Calculated properties

According to r2SCAN meta-GGA, a free-standing (101̄0) nanofilm (thickness 1.12 nm) of hexagonal MoP (molybdenum monophosphide) (space group P6̄m2, No. 187) ([0001] transport at 300 K, asymmetrically terminated film of 8 atomic planes, P-terminated top side decorated with ordered N adatoms at an areal density of 9.7 nm⁻²) (remark: not checked against measurements; the adsorbed layer is unstable against desorbing as molecules) has a width-normalised ballistic conductance for a chemical potential shift of -0.2 eV of 10.3 G₀/nm, a width-normalised ballistic conductance for a chemical potential shift of -0.1 eV of 10.3 G₀/nm, a width-normalised ballistic conductance for a chemical potential shift of +0.1 eV of 8.60 G₀/nm and a width-normalised ballistic conductance for a chemical potential shift of +0.2 eV of 8.60 G₀/nm.